Simulation summary

* Sn2Zr2S4Te3Se, 2D sheet: PET-OMat-S (machine-learned potential) enthalpy of mixing from the two-dimensional end members ZrSnS2Se2 and ZrSnS2Te2 of the same structure type 0.481 meV per atom